Simulation summary

At the DFT-PBE level, layered hexagonal aluminium nitride [P6_3/mmc, no. 194] shows an average electronic part of the relative permittivity of 4.611, a polarization-averaged long-wavelength refractive index of 2.147 and a double refraction (ne − no) of 0.105. In experiments on AlN (P63mc), the electronic permittivity is 4.6. In experiments on AlN (phase not stated), the refractive index is 2.2 (visible light). At the DFT-PBEsol level, TiVSiGe [Pmm2, no. 25] (remark: doubtful: it includes the strain energy of another functional's geometry) shows a ΔEf of -0.40 eV atom⁻¹. According to DFT-PBE, Cd6TeS3Se2 [Cm, no. 8] (-1% biaxial strain in the (001) plane) has an electron effective mass of 0.08 mₑ. According to DFT-PBEsol, Ni2Ga [P6_3/mmc, no. 194] (remark: doubtful) has a density of states N(E) averaged over approximately EF ± 0.2 eV of 0.484 states/eV per atom. At the WC level, In2RuFeO6 [R3, no. 146] (remark: doubtful: the average over energy may be far from the value at the Fermi level itself, and can even change the other way) shows a density of states N(E) averaged over approximately EF ± 0.2 eV of 0.712 states/eV per atom and a spin polarization near EF of 9.31 %. At the DFT-PBEsol level, GaAlB2N4 [Cm, no. 8] (+1.5% uniaxial strain along [001]) shows a first-shell B bond distance (max.) of 1.714 angstrom and a mean lateral strain ε_lat of -0.330 %. At the PET-OMat-S (machine-learned potential) level, wurtzite gallium mononitride (on the lattice of AlN) shows an incompressibility of 260 GPa. Experimentally, GaN (wurtzite, P63mc) has a bulk modulus of 187 GPa (bulk material, high-pressure X-ray diffraction). At the PBE+U level, MnFeTi4O8 [F-43m, no. 216] shows a theoretical band gap of 0.00 eV.